At the HSE06 level, fluorine substituting for oxygen (F(O)) in A-type lanthana (most stable geometry for each charge state) (remark: unreliable, as a carrier is only weakly bound; not checked against measurements) shows a lowest eigenvalue of the elastic dipole tensor in charge state -1, with the Fermi level at the VBM (positive for lattice expansion) of 3.6 eV, a second-largest principal value of the elastic dipole tensor Pij at q = -1 with the Fermi level at the valence band edge (positive sign for expansion) of 8.8 eV and a largest principal elastic dipole component, q = -1, Fermi level referenced to and set at the VBM (positive sign for lattice dilation) of 9.1 eV.
At the HSE06 level, antimony substituting for gallium (Sb(Ga)) in wurtzite gallium(III) nitride in P6_3mc, No. 186 (most stable geometry for each charge state) (remark: not checked against measurements) shows a lowest eigenvalue of the elastic dipole tensor in charge state +1, with the Fermi level at the VBM (positive for lattice expansion) of 11.9 eV, a second-largest principal value of the elastic dipole tensor Pij at q = +1 with the Fermi level at the valence band edge (positive sign for expansion) of 12.9 eV and a largest principal elastic dipole component, q = +1, Fermi level referenced to and set at the VBM (positive sign for lattice dilation) of 12.9 eV.
According to DD-r²SCAN, a vacancy–vacancy defect pair (V(C)–V(C)) in diamond (carbon) (most stable geometry for each charge state) has a lowest eigenvalue of the elastic dipole tensor in charge state -2, with the Fermi level at the VBM (positive for lattice expansion) of -2.4 eV, a second-largest principal value of the elastic dipole tensor Pij at q = -2 with the Fermi level at the valence band edge (positive sign for expansion) of 0.9 eV and a largest principal elastic dipole component, q = -2, Fermi level referenced to and set at the VBM (positive sign for lattice dilation) of 0.9 eV.
According to PBEsol, a silicon–vacancy defect pair (Si(Co)–V(Co)) in hcp cobalt (lowest-energy state along the hop path) (remark: a rival form or path lies close; the same calculation in RPBE missed its lab check) has a lowest eigenvalue of the elastic dipole tensor (positive for lattice expansion) of -7.2 eV, a P2, elastic dipole tensor eigenvalue with P1 ≤ P2 ≤ P3 (positive for expansion) of -5.8 eV and a largest eigenvalue of the defect force-dipole tensor (positive when the defect expands the lattice) of -5.3 eV.
At the r2SCAN level, yttrium substituting for hafnium (Y(Hf)) in HZO in Pc, No. 7 (ordered alloy, ground-state structure in each charge state) (remark: not checked against measurements) shows a lowest eigenvalue of the elastic dipole tensor in charge state -1, with the Fermi level at the VBM (positive for lattice expansion) of 7.0 eV, a second-largest principal value of the elastic dipole tensor Pij at q = -1 with the Fermi level at the valence band edge (positive sign for expansion) of 10.2 eV and a largest principal elastic dipole component, q = -1, Fermi level referenced to and set at the VBM (positive sign for lattice dilation) of 13.3 eV.
According to DD-r²SCAN, a boron–vacancy defect pair (B(Si)–V(C)) in 4H-silicon carbide (most stable geometry for each charge state) (remark: not checked against measurements) has a lowest eigenvalue of the elastic dipole tensor in charge state -1, with the Fermi level at the VBM (positive for lattice expansion) of -27.4 eV, a second-largest principal value of the elastic dipole tensor Pij at q = -1 with the Fermi level at the valence band edge (positive sign for expansion) of -5.4 eV and a largest principal elastic dipole component, q = -1, Fermi level referenced to and set at the VBM (positive sign for lattice dilation) of 4.8 eV.
According to DD-r²SCAN, an oxygen–vacancy defect pair (O(N)–V(B)) in boron nitride in F-43m, No. 216 (most stable geometry for each charge state) (remark: not checked against measurements) has a lowest eigenvalue of the elastic dipole tensor in charge state -2, with the Fermi level at the VBM (positive for lattice expansion) of 4.0 eV, a second-largest principal value of the elastic dipole tensor Pij at q = -2 with the Fermi level at the valence band edge (positive sign for expansion) of 5.8 eV and a largest principal elastic dipole component, q = -2, Fermi level referenced to and set at the VBM (positive sign for lattice dilation) of 5.8 eV.
At the PBEsol level, a tin–vacancy defect pair (Sn(Rh)–V(Rh)) in fcc rhodium metal (lowest-energy state along the hop path) (remark: this method missed its lab check) shows a lowest eigenvalue of the elastic dipole tensor (positive for lattice expansion) of -1.0 eV, a P2, elastic dipole tensor eigenvalue with P1 ≤ P2 ≤ P3 (positive for expansion) of 1.6 eV and a largest eigenvalue of the defect force-dipole tensor (positive when the defect expands the lattice) of 2.4 eV.
According to HSE06, C on Si's site next to a vacancy of O in alpha-quartz SiO2 in P3221 (in its lowest form at each charge) (remark: depends on the cell's size; not checked against measurements) has a lowest eigenvalue of the elastic dipole tensor in charge state -2, with the Fermi level at the VBM (positive for lattice expansion) of -17.4 eV, a second-largest principal value of the elastic dipole tensor Pij at q = -2 with the Fermi level at the valence band edge (positive sign for expansion) of -4.4 eV and a largest principal elastic dipole component, q = -2, Fermi level referenced to and set at the VBM (positive sign for lattice dilation) of 10.7 eV.
At the DD-r²SCAN level, phosphorus substituting for oxygen (P(O)) in sapphire (aluminum oxide) (most stable geometry for each charge state) (remark: the supercell may bias an open shell's anisotropy; not checked against measurements) shows a minimum principal component of the elastic dipole tensor for q = 0 (positive = expansive) of 16.1 eV, an intermediate principal elastic dipole component, charge 0 (sign convention: positive = expansive) of 29.7 eV and a largest principal value of the elastic dipole tensor in charge state 0 (positive for lattice expansion) of 39.1 eV.
According to r2SCAN, a tin interstitial (Sn(i)) in hafnium orthosilicate in I4_1/amd, No. 141 (lowest-energy state along the hop path) (remark: a rival form or path lies close; not checked against measurements) has a lowest eigenvalue of the elastic dipole tensor in charge state +4, with the Fermi level at the VBM (positive for lattice expansion) of 20.0 eV, a second-largest principal value of the elastic dipole tensor Pij at q = +4 with the Fermi level at the valence band edge (positive sign for expansion) of 29.8 eV and a largest principal elastic dipole component, q = +4, Fermi level referenced to and set at the VBM (positive sign for lattice dilation) of 36.5 eV.
At the HSE06 level, C on O's site next to N on O's site in monoclinic HfO2 in P21/c (in its lowest form at each charge) (remark: not checked against measurements) shows a lowest eigenvalue of the elastic dipole tensor in charge state +3, with the Fermi level at the VBM (positive for lattice expansion) of 2.1 eV, a second-largest principal value of the elastic dipole tensor Pij at q = +3 with the Fermi level at the valence band edge (positive sign for expansion) of 8.9 eV and a largest principal elastic dipole component, q = +3, Fermi level referenced to and set at the VBM (positive sign for lattice dilation) of 13.1 eV.
According to DD-r²SCAN, Al on Si's site next to Ga on Si's site in diamond cubic Si in Fd-3m (in its lowest form at each charge) has a lowest eigenvalue of the elastic dipole tensor in charge state -1, with the Fermi level at the VBM (positive for lattice expansion) of 0.5 eV, a second-largest principal value of the elastic dipole tensor Pij at q = -1 with the Fermi level at the valence band edge (positive sign for expansion) of 7.7 eV and a largest principal elastic dipole component, q = -1, Fermi level referenced to and set at the VBM (positive sign for lattice dilation) of 7.7 eV.
At the r2SCAN level, O on N's site next to interstitial O in β-Si3N4 in P63/m (in its lowest form at each charge) (remark: the supercell may bias an open shell's anisotropy; not checked against measurements) shows a minimum principal component of the elastic dipole tensor for q = 0 (positive = expansive) of -0.7 eV, an intermediate principal elastic dipole component, charge 0 (sign convention: positive = expansive) of 6.0 eV and a largest principal value of the elastic dipole tensor in charge state 0 (positive for lattice expansion) of 8.2 eV.
According to HSE06, a lithium–tin defect pair (Li(Zn)–Sn(In)) in IGZO in P2/m, No. 10 (no cation disorder, lowest-energy defect geometry at each charge) (remark: the pair may not be bound; the supercell may bias an open shell's anisotropy; not checked against measurements) has a lowest eigenvalue of the elastic dipole tensor in charge state +1, with the Fermi level at the VBM (positive for lattice expansion) of -3.4 eV, a second-largest principal value of the elastic dipole tensor Pij at q = +1 with the Fermi level at the valence band edge (positive sign for expansion) of -2.5 eV and a largest principal elastic dipole component, q = +1, Fermi level referenced to and set at the VBM (positive sign for lattice dilation) of 1.5 eV.
At the DD-r²SCAN level, a sodium–vacancy defect pair (Na(Mg)–V(Mg)) in B1 magnesia (most stable geometry for each charge state) (remark: the supercell may bias an open shell's anisotropy; not checked against measurements) shows a minimum principal component of the elastic dipole tensor for q = 0 (positive = expansive) of 6.7 eV, an intermediate principal elastic dipole component, charge 0 (sign convention: positive = expansive) of 9.6 eV and a largest principal value of the elastic dipole tensor in charge state 0 (positive for lattice expansion) of 10.2 eV.
At the r2SCAN level, a tantalum interstitial (Ta(i)) in wurtzite aluminum nitride in P6_3mc, No. 186 (lowest-energy state along the hop path) (remark: the supercell may bias an open shell's anisotropy; not checked against measurements) shows a lowest eigenvalue of the elastic dipole tensor in charge state +2, with the Fermi level at the VBM (positive for lattice expansion) of 17.2 eV, a second-largest principal value of the elastic dipole tensor Pij at q = +2 with the Fermi level at the valence band edge (positive sign for expansion) of 20.7 eV and a largest principal elastic dipole component, q = +2, Fermi level referenced to and set at the VBM (positive sign for lattice dilation) of 41.7 eV.
At the HSE06 level, an oxygen interstitial (O(i)) in zincblende gallium(III) arsenide (most stable geometry for each charge state) shows a minimum principal component of the elastic dipole tensor for q = 0 (positive = expansive) of 2.6 eV, an intermediate principal elastic dipole component, charge 0 (sign convention: positive = expansive) of 2.7 eV and a largest principal value of the elastic dipole tensor in charge state 0 (positive for lattice expansion) of 12.9 eV.
At the DD-r²SCAN level, Pb on In's site in bixbyite In2O3 in Ia-3 (in its lowest form at each charge) (remark: not checked against measurements) shows a lowest eigenvalue of the elastic dipole tensor in charge state +1, with the Fermi level at the VBM (positive for lattice expansion) of 2.7 eV, a second-largest principal value of the elastic dipole tensor Pij at q = +1 with the Fermi level at the valence band edge (positive sign for expansion) of 2.9 eV and a largest principal elastic dipole component, q = +1, Fermi level referenced to and set at the VBM (positive sign for lattice dilation) of 3.4 eV.
At the r2SCAN level, a copper–vacancy defect pair (Cu(Nb)–V(Nb)) in niobium metal in Im-3m, No. 229 (lowest-energy state along the hop path) (remark: the same calculation in PBEsol missed its lab check) shows a lowest eigenvalue of the elastic dipole tensor (positive for lattice expansion) of -16.2 eV, a P2, elastic dipole tensor eigenvalue with P1 ≤ P2 ≤ P3 (positive for expansion) of -16.2 eV and a largest eigenvalue of the defect force-dipole tensor (positive when the defect expands the lattice) of -13.7 eV.
At the RPBE level, a hydrogen interstitial (H(i)) in rocksalt tantalum monocarbide (lowest-energy state along the hop path) (remark: not checked against measurements) shows a lowest eigenvalue of the elastic dipole tensor (positive for lattice expansion) of 3.8 eV, a P2, elastic dipole tensor eigenvalue with P1 ≤ P2 ≤ P3 (positive for expansion) of 8.0 eV and a largest eigenvalue of the defect force-dipole tensor (positive when the defect expands the lattice) of 8.0 eV.
According to DD-r²SCAN, hafnium substituting for germanium (Hf(Ge)) in alpha-quartz germania in P3_121, No. 152 (most stable geometry for each charge state) (remark: not checked against measurements) has a minimum principal component of the elastic dipole tensor for q = 0 (positive = expansive) of 1.8 eV, an intermediate principal elastic dipole component, charge 0 (sign convention: positive = expansive) of 4.5 eV and a largest principal value of the elastic dipole tensor in charge state 0 (positive for lattice expansion) of 7.5 eV.
According to PBEsol, a copper–vacancy defect pair (Cu(Ru)–V(Ru)) in hcp ruthenium metal (lowest-energy state along the hop path) (remark: this method missed its lab check) has a lowest eigenvalue of the elastic dipole tensor (positive for lattice expansion) of -12.9 eV, a P2, elastic dipole tensor eigenvalue with P1 ≤ P2 ≤ P3 (positive for expansion) of -11.0 eV and a largest eigenvalue of the defect force-dipole tensor (positive when the defect expands the lattice) of -9.0 eV.
According to HSEsol, K on Zn's site in wurtzite ZnO in P63mc (in its lowest form at each charge) (remark: not checked against measurements) has a minimum principal component of the elastic dipole tensor for q = 0 (positive = expansive) of 11.8 eV, an intermediate principal elastic dipole component, charge 0 (sign convention: positive = expansive) of 12.8 eV and a largest principal value of the elastic dipole tensor in charge state 0 (positive for lattice expansion) of 14.5 eV.
According to HSE06, a gallium antisite on the arsenic site (Ga(As)) in CuAu-type InGaAs2 (ordered alloy, ground-state structure in each charge state) (remark: not checked against measurements) has a lowest eigenvalue of the elastic dipole tensor in charge state -1, with the Fermi level at the VBM (positive for lattice expansion) of -3.8 eV, a second-largest principal value of the elastic dipole tensor Pij at q = -1 with the Fermi level at the valence band edge (positive sign for expansion) of 3.4 eV and a largest principal elastic dipole component, q = -1, Fermi level referenced to and set at the VBM (positive sign for lattice dilation) of 5.6 eV.
At the HSE06 level, a platinum interstitial (Pt(i)) in β-gallium(III) oxide in C2/m, No. 12 (lowest-energy state along the hop path) (remark: not checked against measurements) shows a minimum principal component of the elastic dipole tensor for q = 0 (positive = expansive) of 15.5 eV, an intermediate principal elastic dipole component, charge 0 (sign convention: positive = expansive) of 21.1 eV and a largest principal value of the elastic dipole tensor in charge state 0 (positive for lattice expansion) of 27.1 eV.
According to r2SCAN, a zirconium–vacancy defect pair (Zr(Al)–V(Al)) in aluminum in Fm-3m, No. 225 (lowest-energy state along the hop path) (remark: the same calculation in PBEsol missed its lab check) has a lowest eigenvalue of the elastic dipole tensor (positive for lattice expansion) of 1.9 eV, a P2, elastic dipole tensor eigenvalue with P1 ≤ P2 ≤ P3 (positive for expansion) of 3.4 eV and a largest eigenvalue of the defect force-dipole tensor (positive when the defect expands the lattice) of 3.4 eV.
According to PBEsol, rhodium substituting for cobalt (Rh(Co)) in B20 cobalt monosilicide (remark: not checked against measurements) has a lowest eigenvalue of the elastic dipole tensor (positive for lattice expansion) of 7.3 eV, a P2, elastic dipole tensor eigenvalue with P1 ≤ P2 ≤ P3 (positive for expansion) of 7.3 eV and a largest eigenvalue of the defect force-dipole tensor (positive when the defect expands the lattice) of 8.5 eV.